Calculated properties

With r²SCAN+U+rVV10, we obtain for Li2TlMnBr6 [R-3] a mean electron mass of 1.40 electron masses.

With r²SCAN shifted to the HSE06 gap, we obtain for Rb2Ti6O13 [C2/m, No. 12] a refractive index at long wavelengths of 2.11, an electronic permittivity of 4.45, a refractive index at 589 nm of 2.18, a birefringence at long wavelengths of 0.098, a birefringence at 589 nm of 0.109 and a Abbe number of 23.

Calculations on cubic Na3SbSe4 [I-43m] with r²SCAN+rVV10 yield a shear modulus of 6.4 GPa, a Young's modulus of 17.8 GPa, a Poisson ratio of 0.38, a density of 4.11 g/cm³, a hydrostatic bulk modulus of 24.2 GPa and a universal anisotropy index of 1.2.

With r²SCAN+rVV10, we obtain for the Mössbauer signal from 119Sn nuclei in La4SnTe3 [I4/mmm, No. 139] an isomer shift against CaSnO3 or SnO2 (Sn) of 1.97 mm/s, a quadrupole splitting (Sn) of 0.31 mm/s, a field gradient Vzz (Sn) of -3.76 ×10²¹ V/m² and a field gradient's asymmetry (Sn) of 0.00.

Calculations on NiAsTe [Pmn21] with r²SCAN yield an interband ε2 (3 eV) of 17 and an interband ε2 (5 eV) of 7.4.

With r²SCAN, we obtain for CaZrFe4Si4 [P4/mmm] a reflectance (450 nm) of 43 %, a reflectance (550 nm) of 47 %, a reflectance (633 nm) of 51 % and a reflectance (650 nm) of 51 %.

Calculations on Li2AlBS4 [I-4] with r²SCAN shifted to the HSE06 gap yield a refractive index at 589 nm (across c) of 2.20 and a refractive index at 589 nm (along c) of 2.21.

Calculations on Zr2AlSb3 [P-4m2, No. 115] with r²SCAN yield a quadrupole coupling size (Al) of 12.6 MHz and a highest NQR line (Al) of 3.79 MHz.

Calculations on AgGaAl [P3m1] with r²SCAN (remark: metallic, and in good metals electrons carry most of the heat) yield a bulk over shear modulus of 2.26, a longitudinal sound speed of 4.59 km/s, a transverse sound speed of 2.42 km/s, a mean sound speed of 2.71 km/s, a Debye temperature of 315 K and a minimum lattice thermal conductivity of 0.80 W/(m K).

Calculations on K2NiVSe4 [Fddd, No. 70] with r²SCAN+rVV10 yield a mean electron mass of 8.10 electron masses.

Calculations on BaPbBr2F2 [P4mm, No. 99] with r²SCAN yield a distance to the next valence band of 0.15 eV.

Calculations on CaLaNi [Cmcm, No. 63] with r²SCAN yield a unscreened plasma energy of free electrons of 3.35 eV, a least unscreened plasma energy over polarisations of 2.70 eV, a lowest plasmon of 9.96 eV, a plasmonic quality −ε1/ε2 at 633 nm of 0.50, a sunlight absorbed by an opaque piece of 40 % and a daylight through a 10 nm film of 36 %.

Calculations on C22H26N4O4 [P-1, No. 2] with r²SCAN+rVV10 yield an elastic constant (C11) of 34.9 GPa, an elastic constant (C12) of 6.8 GPa, an elastic constant (C13) of 20.9 GPa, an elastic constant (C22) of 14.5 GPa, an elastic constant (C23) of 12.2 GPa and an elastic constant (C33) of 57.0 GPa.

With r²SCAN, we obtain for the Mössbauer signal from 193Ir nuclei in VRh6Ir [P4/mmm, No. 123] an isomer shift against Ir metal (Ir) of 0.72 mm/s.

With r²SCAN, we obtain for BiGa2Al(BO3)4 [C2, No. 5] a quadrupole coupling size (Ga) of 5.79 MHz, a highest NQR line (Ga) of 3.10 MHz, a field gradient Vzz (Al) of 0.39 ×10²¹ V/m², a field gradient's asymmetry (Al) of 0.09, a quadrupole coupling size (Al) of 1.38 MHz and a highest NQR line (Al) of 0.414 MHz.

With r²SCAN, we obtain for BaY2Ag3 [P4/mmm] a wavelength (dip in reflectance) of 600 nm and a reflectance (dip in reflectance) of 28 %.